## Zr2Ru5SnSi2 (P4/mbm)
r2SCAN results
formation energy: -0.72 eV atom⁻¹

## AgP2HS6 (C2/c)
r2SCAN results
H quadrupolar coupling constant CQ (absolute value): 0.017 MHz
highest pure quadrupole resonance frequency of hydrogen: 0.015 MHz

## Ba2Ga2Sn3 (C2/m)
r2SCAN results
dip position in the reflection spectrum: 410 nm
minimum reflectance of the dip: 52 %

## Zr3Mn2Ni (P4/mmm)
r2SCAN results
d ln μ/d ln V of the magnetic moment μ: 0.91
bulk modulus under hydrostatic loading: 97.2 GPa

## AgMnNpS4 (Imma)
r2SCAN results
Ag 4d orbital occupancy per atom: 9.8
occupied Ag 4d band center relative to the Fermi level: -3.77 eV
Mn 3d orbital occupancy per atom: 5.2
occupied Mn 3d band center relative to the Fermi level: -3.55 eV
Np 6d orbital occupancy per atom: 2.3
Np 5f orbital occupancy per atom: 4.0

## AgAuZn2 (P4/mmm)
r2SCAN results
R(450 nm): 72 %
R(550 nm): 70 %
R(633 nm): 74 %
R(650 nm): 75 %

## Ag4CuF6 (P4/mnc)
r2SCAN results
magnetisation μ0M: 0.077 T

## Ti3Ni2Al3 (P-62m)
r2SCAN results
electric field gradient Vzz at Ti: 2.77 ×10²¹ V/m²
asymmetry parameter of the electric field gradient at Ti: 0.26
Ti quadrupolar coupling constant CQ (absolute value): 16.5 MHz
highest pure quadrupole resonance frequency of titanium: 3.52 MHz
electric field gradient Vzz at Ni: 2.37 ×10²¹ V/m²
asymmetry parameter of the electric field gradient at Ni: 0.00

## C4H4BrKN2O3 (P21/c)
r2SCAN+rVV10 results
me* (7° from [100]): 3.4 m₀
conduction-band effective mass normal to that direction: 16 m₀

## Cm5O4(SeO3)2Br3 (C2/m)
r2SCAN results
shortest Se–O distance: 1.67 angstrom
shortest Cm–O bond length: 2.29 angstrom
shortest Cm–Br bond length: 3.07 angstrom

## C16H13NO6W (P-1)
r2SCAN+rVV10 results
E_hull: 375 meV/atom
cohesive energy (E_coh): 5.19 eV atom⁻¹
mass density: 2.13 g/cc
formation energy with SOC: -0.219 eV atom⁻¹

## Rb3Ta(O2)4 (I-42m)
HSE06 results
computed lowest direct bandgap: 5.62 eV
computed electronic band gap Eg with SOC included: 5.45 eV
computed direct gap Eg,dir with spin-orbit coupling included: 5.61 eV

## La2Ni3AuSb4 (P-4m2)
r2SCAN results
mean atomic volume: 21.3 Å³ per atom

## Zr3Ni2 (Immm)
r2SCAN results
unscreened Drude plasma energy: 3.80 eV
lowest principal unscreened plasma frequency: 3.05 eV
first (lowest) plasmon energy: 16.08 eV
plasmonic quality factor −ε1/ε2 at 633 nm: 0.16
solar absorptance of an opaque sample: 38 %
visible transmittance T_vis at a film thickness of 10 nm: 21 %

## Cs3KNp2Se6 (C2/m)
HSE06 results
computed Eg: 1.76 eV

## Ag2MnSiS4 (I-42m)
r2SCAN results
shortest Si–S distance: 2.14 angstrom
shortest Mn–S distance: 2.44 angstrom
shortest Ag–S distance: 2.54 angstrom